Simulation summary

PBEsol run on isolated Ir adatom on strained Ti(0001) (in-plane εxx = εyy = −1.5%) (remark: the program warned about an electronic state) finished: closest Ti separation at the diffusion saddle point (lowest-barrier hop) = 2.30 angstrom, height above the topmost atom of the clean surface at the saddle point of the lowest-barrier hop = 1.65 angstrom, unsigned Hirshfeld spin moment of the adatom in the transition state for the easiest hop = 0.00 μ_B